DFT results

Task: estimate the r²SCAN+D3(BJ) result for CCl₃F₃Sn [C2/m].
Answer: formation energy -1.4 eV per atom

Q: What does SevenNet-0 (machine-learned potential) give for ScPtAg₂ [P4/mmm]?
A: The bulk modulus is 108 GPa.

Task: estimate the DFT-PBEsol result for ZrTa₂C [Cmmm].
Answer: lowest optical phonon at the zone centre (negative if imaginary) 110.7 cm⁻¹

Q: What does HSE06+BSE give for ZnB4O7 [Cmcm]?
A: The binding energy of the lowest direct exciton is 1.118 eV and the refractive index at 589 nm with excitons is 1.817.